Calculated properties

HISS gives a peroxide O-O dimer (self-trapped holes, defect charge +2) in amorphous Ga-Zn-O (5:1 Ga:Zn) (on atoms within a few Å of an O site at the top of the valence band, originally bonded to Ga at 1.90 Å, Ga at 1.90 Å, Zn at 2.07 Å, Ga at 2.29 Å) (remark: a learned potential made the glass; not checked against measurements, and a related check on crystals missed; a single hole may be bound too weakly; one site in one model) an effective Hubbard correlation energy U of the defect of -1.10 eV.
HISS gives an interstitial O$_{2}$ in amorphous InGaZnO_x (In:Ga:Zn = 3:1:2) (at a site beside a void where it rests at charge 0 as a triplet O2 molecule, with O bonded to In at 2.64 Å, and O bonded to In at 2.53 Å, In at 2.59 Å) (remark: a learned potential made the glass; not checked against measurements, and a related check on crystals missed; one site in one model) an effective Hubbard correlation energy U of the defect of 0.53 eV.
r2SCAN meta-GGA predicts that interstitial O in amorphous In-Ga-Zn oxide (In:Ga:Zn = 3:2:1) (at a site where it rests at charge 0 as a peroxide ion, with O bonded to In at 2.15 Å, Zn at 2.17 Å, In at 2.55 Å, and O bonded to Ga at 1.88 Å, Zn at 2.19 Å) (remark: a learned potential made the glass; not checked against measurements, and a related check on crystals missed; a single hole may be bound too weakly; one site in one model) has an effective Hubbard correlation energy U of the defect of -0.34 eV.
HSE06 (relaxed in HSE06) gives an interstitial O$_{2}$ in amorphous InGaZnO_x (In:Ga:Zn = 1:4:1) (cavity-adjacent site, triplet η¹-O$_{2}$ on Zn when q = 0, r(Zn–O) = 2.44 Å, terminal O not metal-coordinated) (remark: a learned potential made the glass; not checked against measurements, and a related check on crystals missed; one site in one model) an effective Hubbard correlation energy U of the defect of -0.58 eV.
TASK predicts that near-interface V_S, amorphous SiO$_{2}$ on 1L MoS$_{2}$ (interface 2, 1.5 Å into the single-layer MoS$_{2}$, bonded to 3 Mo) (remark: one site in one model; the defect moves or rebonds away from this site; includes a wider rearrangement of the stack; not converged with the cell's size; the same calculation in HSE06 missed its lab check) has an effective U for charge state +1 of 1.60 eV.
HISS predicts that a-Ga$_{2}$O$_{3}$ with interstitial O (at the position where it settles into a peroxide moiety at charge 0, one O bridging Ga atoms at 1.86 and 2.16 Å, the other bridging Ga atoms at 1.90 and 2.16 Å) (remark: a learned potential made the glass; not checked against measurements, and a related check on crystals missed; a single hole may be bound too weakly; one site in one model) has an effective Hubbard correlation energy U of the defect of -1.60 eV.
HSE06 hybrid DFT gives oxygen vacancy near the a-Al$_{2}$O$_{3}$/a-InGa$_{3}$Zn$_{2}$O$_{8}$ interface (3.9 Å deep in the a-InGa$_{3}$Zn$_{2}$O$_{8}$ layer measured from interface 2, bonded to 2 Ga and 1 Zn) (remark: one site in one model; a lower structure may be missing; this method missed its lab check) an effective U for charge state +1 of -1.32 eV.
HSE06 hybrid DFT gives interstitial O in amorphous In-Ga-Zn oxide (In:Ga:Zn = 2:1:2) (at a site where it rests at charge 0 as a peroxide ion, with O bonded to Zn at 1.99 Å, Zn at 2.05 Å, and O bonded to Ga at 2.10 Å, In at 2.24 Å, Zn at 2.25 Å) (remark: a learned potential made the glass; not checked against measurements, and a related check on crystals missed; a single hole may be bound too weakly; one site in one model) an effective Hubbard correlation energy U of the defect of -1.04 eV.
r2SCAN meta-GGA gives oxygen vacancy near the a-SiO$_{2}$/a-InGaZnO$_{4}$ interface (model 2) (a-SiO$_{2}$ side, 5.7 Å from interface 1, site with 2 Si nearest neighbors) (remark: one site in one model; the same calculation in HSE06 missed its lab check) an effective U for charge state +1 of -2.23 eV.
HISS predicts that an O vacancy near the interface of the (001) face of monoclinic ZrO$_{2}$ on amorphous SiO$_{2}$ (1.5 Å into monoclinic ZrO$_{2}$ from interface 1, site bonded to 3 Zr) (remark: one site in one model; the same calculation in HSE06 missed its lab check) has an effective U for charge state 0 of 0.88 eV and an effective U for charge state -1 of 0.96 eV.
r2SCAN meta-GGA predicts that interstitial molecular O$_{2}$ in low-density amorphous InGaZnO$_{4}$ (ρ = 5.53 g/cm³) (void-adjacent site where it sits as triplet O$_{2}$ in charge state 0, neither O bonded to a metal) (remark: a learned potential made the glass; not checked against measurements, and a related check on crystals missed; one site in one model; includes a lasting rearrangement of the glass; in a larger cell the conduction band may take its electrons) has an effective Hubbard correlation energy U of the defect of -0.04 eV.
HSE06 hybrid DFT gives H_i near the a-HfO$_{2}$/a-SiO$_{2}$ interface (site in a-HfO$_{2}$ at 4.0 Å from interface no. 2, bound to 1 O in the +1 state and to 3 Hf in the -1 state) (remark: one site in one model; the H stays a proton, with its electrons on the stack's own atoms; not converged with the cell's size; its depth differs with its charge; this method missed its lab check) an effective U for charge state 0 of -2.00 eV.
r2SCAN meta-GGA predicts that interstitial O in amorphous In-Ga oxide (In:Ga = 2:1) (at a site where it rests at charge 0 as a peroxide ion, with O bonded to Ga at 2.07 Å, In at 2.31 Å, In at 2.55 Å, and O bonded to In at 2.14 Å, In at 2.19 Å) (remark: a learned potential made the glass; not checked against measurements, and a related check on crystals missed; a single hole may be bound too weakly; one site in one model) has an effective Hubbard correlation energy U of the defect of -0.68 eV.
r2SCAN meta-GGA predicts that V_O near the interfaces of a Hf$_{0.5}$Zr$_{0.5}$O$_{2}$/SiO$_{2}$ bilayer on Si(001) (0.9 Å into the amorphous Hf0.5Zr0.5O2 from interface 3, the second interface of SiO2 with Hf0.5Zr0.5O2, at a site bonded to 1 Si + 2 Zr) (remark: one site in one model; the same calculation in HSE06 missed its lab check) has an effective U for charge state 0 of 1.57 eV.
HISS predicts that O_i near the a-Al$_{2}$O$_{3}$/a-InGaZnO$_{4}$ interface (depth of 2.3 Å in amorphous InGaZnO$_{4}$ from interface 1, 2 O neighbor(s) in charge state +2, 2 Ga and 1 Zn neighbor(s) in charge state -2) (remark: one site in one model; includes a wider rearrangement of the stack; the defect moves or rebonds away from this site; not converged with the cell's size; the same calculation in HSE06 missed its lab check) has an effective U for charge state -1 of -0.65 eV.
r2SCAN meta-GGA gives V_O near the nitrided SiO$_{2}$/polar-face 4H-SiC interface (interface 1: nitrided SiO$_{2}$/4H-SiC(0001), Si face, depth into amorphous SiO$_{2}$: 3.9 Å, site coordination: 2 Si) (remark: one site in one model; not converged with the cell's size; the same calculation in HSE06 missed its lab check) an effective U for charge state +1 of -0.77 eV.